First-principles data

[PBEsol] ordered PdIn₀.₅Al₀.₅ in Fm3̄m, no. 225: formation energy from the elements = -0.66 eV atom⁻¹
[r2SCAN+D3(BJ)] Ga2Ge2O7 in Fd-3m: formation energy from the elements = -1.75 eV atom⁻¹
[r2SCAN] HfGeO₄ in I4̄m2, no. 119: formation energy from the elements = -2.68 eV atom⁻¹
[HSE06] MoVNb₂ in Fm3̄m, no. 225: formation energy from the elements = -0.03 eV atom⁻¹
[optB88-vdW] BiAlO₂ in C2/m, no. 12 (remark: doubtful: it includes the strain energy of another functional's geometry): formation energy from the elements = -2.16 eV atom⁻¹
[SCAN] Zn4S2SeTe in R3m (remark: doubtful: it includes the strain energy of another functional's geometry): formation energy from the elements = -0.74 eV atom⁻¹
[PBEsol] NaIrS2 in R-3m: formation energy from the elements = -0.74 eV atom⁻¹
[HSE06] ZnNiLa₂ in R3m, no. 160 (remark: doubtful: it relaxed to a cell whose proportions differ from the given one's by over 8%): formation energy from the elements = -0.24 eV atom⁻¹
[PBEsol] TiTa3Nb2C6 in P3m1: formation energy from the elements = -0.72 eV atom⁻¹
[r2SCAN] fergusonite LaNbO4 in C2/c: formation energy from the elements = -3.43 eV atom⁻¹
[PET-OMAD-S+D3(BJ) (machine-learned potential)] SrBr2 in Pnma: formation energy from the elements = -2.43 eV atom⁻¹ [experiment: SrBr2 (P4/n): formation enthalpy = -171.7 kcal/mol (298 K)]
[PET-OMat-S (machine-learned potential)] BiInK₂Br₆ in R3, no. 146: formation energy from the elements = -1.30 eV atom⁻¹
[r2SCAN+rVV10] NiTaSi in P6̄m2, no. 187 (remark: doubtful: it includes the strain energy of another functional's geometry): formation energy from the elements = -0.54 eV atom⁻¹
[r2SCAN] Al₂Pt₃PdZr₂ in P3m1, no. 156: formation energy from the elements = -1.16 eV atom⁻¹
[optPBE-vdW] AuKF₆ in R3̄m, no. 166: formation energy from the elements = -1.65 eV atom⁻¹
[PBEsol] InBPAs in P3m1, no. 156: formation energy from the elements = 0.15 eV atom⁻¹